First-principles data

We ran r²SCAN on HSE06 geometries on the H(i) defect in c-BN (charge 0, spin 1/2, about C3v symmetry, nucleus: B with 1 H at 1.31 Å and 3 N at 1.51 Å, with the most spin) (remark: in a test radical the isotropic part was over 25% off the all-electron value) and found that its isotropic ¹¹B hyperfine coupling a is 98.2 MHz and its axial ¹¹B hyperfine coupling b (A∥ = a + 2b) is 49.4 MHz.